DFT results

When TiNbGaAl in Pmmm is calculated with r2SCAN, the electric field gradient (EFG) V<sub>zz</sub> at aluminum nuclei is -3.21 ×10²¹ V/m², the EFG asymmetry (Al) is 0.16, the unsigned quadrupole coupling constant (QCC) of Al is 11.4 MHz and the highest pure quadrupole resonance frequency of aluminum is 3.40 MHz.